Simulation summary

HISS run on Ga vacancy with 2 added H near the amorphous SiO2/amorphous InGaZnO4 interface, 2.6 Å into the amorphous InGaZnO4 from interface 1 (remark: one site in one model; the defect moves or rebonds away from this site; includes a wider rearrangement of the stack; an unsure charge correction; not checked against measurements) finished: binding energy of 2 H relative to free atoms (positive = bound), in charge state +3 before and after = 9.33 eV, total energy gain from adding 2 free H atoms, with the Fermi level at the top of the valence band of amorphous InGaZnO4 = 11.14 eV